1. Na5Li3HfO6 in R3, no. 146: WC (remark: doubtful: it includes the strain energy of another functional's geometry) formation energy -1.94 eV per atom
2. AuSbTe2 in R3m, no. 160: GGA-PBE volume 27.8 Å³ per atom
3. NbMoS2Se2 in Pm, no. 6: rev-vdW-DF2 volume 20.1 Å³ per atom
4. 2H-WTe2, 2D sheet, 2 layers: DFT-LDA cleavage energy 0.36 J/m²
5. tetragonal HfO2, neutral V_{O}, 24-atom cell, Hf-rich: GGA-PBEsol formation energy 0.89 eV
6. fcc Ru, Co_{Ru}, 1 in 27: GGA-PBE density of states within about 0.4 eV of the Fermi level 1.106 states/eV per atom
7. ZrTiSi2, film, in (100) orientation,, about 7 Å thick (on the ordered crystal's own axes), with W for the outermost Ti: GGA-PBEsol mean distance to the nearest neighbour 2.487 Å, height between the outermost atoms 5.798 Å, distance from a replaced site to the nearest atom of the rest of the film 2.419 Å
8. HfGeSi4N8 in Pm: MS2 (remark: doubtful: it includes the strain energy of another functional's geometry) formation energy -0.97 eV per atom